Calculated properties

HSE06-D3(BJ)//r2SCAN+rVV10 with a ωB97M-V cluster correction predicts that the etch step (*N)SiF3 + H2O(g) → *NH + SiF3(OH)(g) (H2O breaking the last Si-N back bond; once the site has reacted with 2 HF; the site also has a dative bond to *NH2) on β-Si3N4(10-10) with 4.5 NH2 and 4.5 NH per nm² (1.32 nm² cell) (remark: r2SCAN+rVV10 missed its lab check on barriers; a higher saddle may lie on the way; the by-product is still bonded) has a reverse activation barrier with respect to the adsorbed final state of 1.36 eV and a largest forward energy span between any two states of the reaction profile, including desorption of 1.09 eV.
RPBE//r2SCAN+rVV10 gives the reaction AlMe3 → AlMe2* + Me* (dissociative adsorption) on bare α-quartz SiO2(0001), closed by siloxane bridges (1.44 nm² cell) (remark: r2SCAN+rVV10 missed its lab check on barriers; another bond may react more easily; may be largely strain) a barrier ΔE‡ to the back reaction of 0.01 eV.